Simulation summary

With r2SCAN+rVV10, we obtain for Zr₂MoS₆ [No. 12] (remark: doubtful: the cells may be in different spin or electronic states, so their differences needn't come from the stated change; without LO-TO splitting) a highest optical phonon frequency at Γ of 341 cm^-1.
Calculations on LiBaP [P63/mmc] with DFT-PBEsol yield a formation energy from the elements of -0.95 eV atom⁻¹.
Calculations on Ti3TaIn2 [P4/mmm] with MACE-MPA-0 (machine-learned potential) yield a Hill-averaged shear modulus G_H of 36.65 GPa, an aggregate Young's modulus Y (VRH) of 98.81 GPa, an elastic constant C11 of 133.2 GPa, an elastic constant C12 of 111.9 GPa, an elastic constant C13 of 92.85 GPa and an elastic constant C33 of 121.2 GPa.
Calculations on TaTi₂CN₂ [No. 8] with PET-OMat-S (machine-learned potential) (remark: without LO-TO splitting) yield a highest optical phonon frequency at Γ of 632 cm^-1.